First-principles data

Compound  Symmetry  Theory  R at λ = 450 nm [%]  R at λ = 550 nm [%]  R at λ = 633 nm [%]  R at λ = 650 nm [%]
Ca₂LaSb₂  No. 164  r2SCAN+rVV10  30  37  31  30
Y₄N₃S  No. 166  r2SCAN meta-GGA  18  9  12  20
YMg₄Pd₂  No. 136  r2SCAN meta-GGA  60  63  68  70
HfNbB₂  No. 38  r2SCAN meta-GGA  42  47  52  52
ScZn₂Al  No. 38  r2SCAN meta-GGA  55  59  59  60
YPt₂B₂C (yttrium platinum borocarbide)  No. 139  r2SCAN meta-GGA  41  38  38  39
SrMgIn₁₁  No. 12  r2SCAN meta-GGA  85  84  83  83
ZrPd9Al2  P4/mmm  r2SCAN meta-GGA  63  63  59  58
BaLaPd2In4  Amm2  r2SCAN meta-GGA  56  55  54  53
Nb2CSe2  R-3m  r2SCAN+rVV10  41  36  39  41
Hf6BBi2  P-62m  r2SCAN meta-GGA  47  54  53  53
Mg₄Rh₇P₆  No. 229  r2SCAN meta-GGA  54  56  57  56
Ni2AuAl  Pmmn  r2SCAN meta-GGA  49  53  57  57
Mn₂WGe  No. 139  r2SCAN meta-GGA  52  59  57  57
Y3Zn4Sn2  C2/m  r2SCAN meta-GGA  46  48  52  52
YRh3Ge2  P6/mmm  r2SCAN meta-GGA  40  59  68  67